crystal  space group  case  method  shortest interatomic distance d(Ga–As) at the highest stress for pairs that were neighbours before straining [Å]  length of the longest original Ga–As bond at the stress maximum [Å]
gallium monoarsenide  F-43m, cubic  (111)[11-2] shear at a constant hydrostatic pressure of 4 GPa, other stress components relaxed, stress and strain relative to the hydrostatic state  r2SCAN meta-GGA  2.41  2.47